{"formula": "PbZrO3", "sg": "Pbam", "case": "Zn on Pb's site, on the 4g site with 4 O neighbours at a mean 2.50 Å", "xc": "r²SCAN", "remark": "this charge state isn't settled", "Bader charge of the Zn atom (defect charge 0) [e]": 1.31, "Bader charge of the Zn atom (defect charge -2) [e]": 0.11}
{"formula": "ZnF2(110)", "case": "top Zn atom (originally bonded to 5 F) carrying 2 OiPr (the surface has 2 F fewer), 1.65 nm² cell", "xc": "r²SCAN+rVV10", "remark": "a state may be metastable", "Bader charge of the Zn atom [e]": 1.44, "total Bader charge of the ligands [e]": -1.14, "outward displacement of the Zn atom [Å]": 0.09, "length of the Zn atom's shortest bond to the surface [Å]": 1.99, "number of the Zn atom's remaining bonds to the surface": 3}